## gaseous Y(SiMe3)3
PBE0-D3(BJ) results
Y-Si bond length (central atom to ligand): 2.883 Å
IAO partial charge of the central Y atom: 0.95 e
QTAIM charge on the central Y: 1.61 e